Computed values

r2SCAN on HSE06 geometries run on MgO (space group Fm-3m), F on O's site next to F on O's site, charge +1, spin 1/2, about D2h symmetry, nucleus: O with 6 Mg at 2.09 to 2.14 Å, 2.09 Å from the atom with the most spin, mean of 4 alike (remark: this charge is never the stable one; the sign means little, as η is near 1) finished: quadrupole coupling eQVzz/h of ¹⁷O = -0.32 MHz
r2SCAN+rVV10 run on InGaZnO4 (amorphous, surface OH: 6.9 nm⁻²), band of the wag of CH2 bonded to C and Zn (mixed with the rock of CH3 bonded to C; one mode per cell) at the reacting site after the step O-H* + ZnEt2 → O-ZnEt* + C2H6, slab model with a cell area of 1.2 nm² (remark: such values missed their lab check in r2SCAN+rVV10; one small patch, and a learned potential made the glass; noisy force constants; the product may have lower forms) finished: harmonic wavenumber = 1190 cm-1, harmonic wavenumber with D in place of H = 987 cm-1
PBEsol + Kubo-Greenwood run on intermetallic ScAl (space group Pm-3m), randomly placed Sc atoms on Al sites, defect site fraction 6.1/100 overall, 12% on Al sites, FM initial guess, static ions, mean over x, y and z (remark: relaxed without spin) finished: residual resistivity of one spin channel alone (spin parallel to the starting moments) = 280 μΩ cm, residual resistivity of one spin channel alone (spin antiparallel to the starting moments) = 270 μΩ cm
ωB97M-V//ωB97X-D3(BJ) (ωB97X-V for some structures) run on vapor-phase ligand metathesis of WHBr4 with BH3 giving WH2Br3 and BH2Br (remark: not checked against measurements; a far lower saddle may exist; strong spin-orbit coupling is left out) finished: transition-state enthalpy at 298 K (relative to the separated reactants, doublet path, step 2 of 2) = -36.0 kJ/mol
r2SCAN ΔSCF on r2SCAN+rVV10 geometries run on bare α-Al2O3(0001), N atom (bonded to 2 H and C, and to Al of the surface) of intact adsorbed MeNH2, coverage 0.73 per nm² (remark: not checked against measurements) finished: core-level N 1s binding-energy shift (relative to N bonded to 2 H and C in gaseous MeNH2) = 1.67 eV, initial-state part of the N 1s shift (relative to N bonded to 2 H and C in gaseous MeNH2) = 2.79 eV, final-state (screening) part of the N 1s shift (relative to N bonded to 2 H and C in gaseous MeNH2) = -1.12 eV
r2SCAN meta-GGA run on amorphous form of In2O3, In atom (bonded to 5 O and 1 H; to 5 O without the defect; 2.08 Å from the defect) at interstitial H (charge -1; as H on metal; nearest metals In at 2.0 Å, In at 2.1 Å, In at 2.4 Å, In at 2.8 Å and In at 3.3 Å) (remark: not checked against measurements; a learned potential made the glass; usually not the lowest form at this charge; without the cell's charged background, about 0.2 eV higher per unit of positive charge; with the core hole its sign may differ) finished: initial-state In 1s binding-energy shift (relative to its element's mean in the defect-free film) = 0.05 eV, initial-state In 1s binding-energy shift (relative to the same atom without the defect) = -0.20 eV
DFT (PBEsol) run on amorphous Si3N4 with 4.3 NH2 and 4.3 NH per nm², band of the Si-N stretch of NH2 bonded to Si (mixed with the motion of the slab's own bonds; 6 modes per cell), 1.2 nm² cell (remark: not checked against measurements; one small patch, and a learned potential made the glass) finished: infrared intensity (per cell, field normal to the surface) = 110 km/mol
r2SCAN with semicore states run on amorphous In-Ga-Zn-O (In:Ga:Zn = 3:2:1), Zn atom (bonded to 4 O at 1.89 to 2.05 Å), pristine, quenched model 8 (remark: such values missed their lab check; a learned potential made the glass) finished: quadrupole coupling C_Q of ⁶⁷Zn = -23.6 MHz